First-principles data

(11-20)-plane 180° domain wall of wz-ZnSe, a-plane (armchair) inversion domain boundary, +3% basal-plane biaxial strain | HSE06 on r2SCAN+rVV10 geometries (remark: not checked against measurements; small changes of the gap are unreliable) | calculated band gap (of a single domain, on the supercell's k-mesh): 2.14 eV | calculated band gap (with the walls, on the supercell's k-mesh): 2.13 eV | VBM position relative to the single-domain VBM: 0.03 eV | conduction band edge relative to a single domain's: 0.02 eV
Ce-alloyed polar Pca2₁ HfO2 with Ce on 12.5% of cation sites, (001) film, equibiaxial strain 0%, one SQS realization, cell contents Hf28Ce4O64 | HSE06 on r2SCAN+rVV10 geometries (remark: not checked against measurements) | calculated band gap (counting any defect levels): 3.89 eV
non-polar orthorhombic (Pbcn) Hf0.5Zr0.5O2 with Gd on 6.25% of the cation sites and F on 3.12% of the anion sites, stress-free, one quasi-random Hf15Zr15Gd2O62F2 cell | PBEsol (remark: not checked against measurements; 4f levels left out) | calculated band gap (counting any defect levels): 4.55 eV
cerium-doped Hf0.5Zr0.5O2, monoclinic P21/c polymorph, 3.12% cation-site doping, unstressed, disorder represented by a single Zr16Hf15CeO64 quasirandom cell | LDA (remark: not checked against measurements) | calculated band gap (counting any defect levels): 2.27 eV
antipolar o-Hf0.5Zr0.5O2 (Pbca) with Ti substituted at 6.25% of the cation sites, epitaxially strained to the (111) plane of the polar phase at +3% biaxial strain, in its own lowest-energy orientation, single Hf15Zr15Ti2O64 SQS | r2SCAN+rVV10 (remark: not checked against measurements) | calculated band gap (counting any defect levels): 3.22 eV
wurtzite GaN doped with 33.3% In on the cation sites, (0001) film under -1% biaxial strain, one quasirandom Ga32In16N48 supercell, lowest of the unconstrained polarization-reversal paths found, 48 f.u. reversed | HSE06 on r2SCAN+rVV10 geometries | calculated band gap (at the transition state): 2.15 eV
rock-salt-structured MgO with Mg-site Be substitution (2 in 16 f.u.), model: one quasi-random cell, film orientation: (001), biaxial strain: +2%, space group: P1 | PBEsol (remark: not checked against measurements) | calculated band gap: 4.24 eV
90° (101) domain wall with head-to-tail polarization in ferroelectric Pca2_1 HfO2, a twin that exchanges a and c, by the operation (c,-b,a) | r2SCAN+rVV10 (remark: not checked against measurements) | calculated band gap (of a single domain, on the supercell's k-mesh): 4.94 eV | calculated band gap (with the walls, on the supercell's k-mesh): 4.51 eV | VBM position relative to the single-domain VBM: 0.34 eV | conduction band edge relative to a single domain's: -0.09 eV | size of the potential step across the wall: 0.17 eV
wurtzite AlN with Zr on 6.25% of the cation sites and compensating vacancies on 2.08% of the cation sites, (0001) film at 0% biaxial strain, one quasi-random Al44Zr3N48 cell | r2SCAN+rVV10 (remark: the same calculation in HSE06 missed its lab check) | calculated band gap (counting any defect levels): 2.86 eV
(Y,Sc):ZrO2, tetragonal P42/nmc, 3.12% Y plus 3.12% Sc cation-site substitution with compensating vacancies on 1.56% of O sites, unstressed, disorder represented by a single Zr30YScO63 quasirandom cell | r2SCAN (remark: not checked against measurements) | calculated band gap (counting any defect levels): 4.50 eV
layered hexagonal phase of GaN with a lutetium cation fraction of 8.33%, constrained to stay flat, in-plane cell vectors of the wurtzite phase's (0001) plane scaled by -1% biaxial strain, one special quasi-random Ga44Lu4N48 cell | HSE06 on r2SCAN+rVV10 geometries (remark: this method missed its lab check) | calculated band gap (counting any defect levels): 3.28 eV
Ca/Ta co-substituted anatase TiO2 with 1 Ca and 2 Ta on the Ti sublattice per 8 f.u., most stable arrangement identified, P1 cell fully relaxed at 0 GPa | HSE06 on r2SCAN+rVV10 geometries (remark: not checked against measurements) | calculated band gap: 3.64 eV